When tetragonal Pb3HfTi2O9 (#123) is calculated with PBEsol, the density ρ is 9.087 g/cm3, the avg. NN distance rNN is 2.124 angstrom, the lattice parameter along the a axis is 4.000 angstrom, the c-axis length is 11.88 angstrom and the average of the 6 shortest interatomic distances from the Hf site is 2.031 angstrom.

When rhombohedral PtCoSi4 (#166) (under 16 GPa pressure) is calculated with PBE, the mean density of states in a window of roughly ±0.4 eV centred on EF is 0.205 states/eV per atom.